Calculated properties

Q: What does r2SCAN meta-GGA give for Li15MnPO7 in P1?
A: The theoretical band gap is 2.0 eV.

Task: estimate the r2SCANh result for MgBe2Zn2Po5 in #5.
Answer: theoretical band gap 1.6 eV

Q: What does r2SCAN meta-GGA give for NbCoGa5 in P4/mmm?
A: The theoretical band gap is 0.0 eV.

Task: estimate the r2SCAN meta-GGA result for L10 TiRh.
Answer: theoretical band gap 0.0 eV
Experiment gives TiRh (phase not stated) a band gap of 0 eV (a metal, no gap).